Computed values

substrate-free ZrO$_{2}$ film with a thickness of 6 cation layers, cut parallel to the (001) plane of the polar Pca21 crystal, polar axis along c, uptake of 2 HCl per face per 27 Å² cell, face polarity as cut; r²SCAN on r²SCAN+rVV10 geometries (remark: not checked against measurements; the film left that phase as it relaxed, and what it became depends on the search; rough, as the bare film leaves this phase); integral adsorption energy per HCl, starting from the uncovered film (negative for exothermic uptake): -1.488 eV
substrate-free Hf$_{0.5}$Zr$_{0.5}$O$_{2}$ film with a thickness of 5 cation layers, cut parallel to the (111) plane of the polar Pca21 crystal, [001] polar axis, Hf and Zr on alternating atomic planes, H$_{2}$O adsorbed on both surfaces at 5 per 45 Å² each; r²SCAN on r²SCAN+rVV10 geometries (remark: the same calculation in r2SCAN+rVV10 missed its lab check; includes the effect of the field from its faces' net charge); integral adsorption energy per H$_{2}$O, starting from the uncovered film (negative for exothermic uptake): -1.049 eV
substrate-free HfO$_{2}$ film with a thickness of 8 cation layers, cut parallel to the (011) plane of the polar Pca21 crystal, c as the polar axis, negative surface decorated with H⁺ and positive surface with OH⁻, 1 of each per 1×2 cell of area 74 Å²; r²SCAN+rVV10 (remark: not checked against measurements; includes the effect of the field from its faces' net charge; rough, as the bare film leaves this phase); formation energy per pair of surface charges from the clean film and H$_{2}$O (negative when energetically favoured): -0.098 eV